1. Sn4BiNa11O16 (P2): r2SCAN+rVV10 computed E_g 0.94 eV
2. MgSb4Te4 (R-3m): r2SCAN+rVV10 bulk elastic modulus 31 GPa
3. GaNb6C4 (Cmcm): r²SCAN bulk elastic modulus 239 GPa
4. MgCu3Si4O12 (Pmc2_1): r2SCAN+U magnetization M 0.00 Bohr magnetons per atom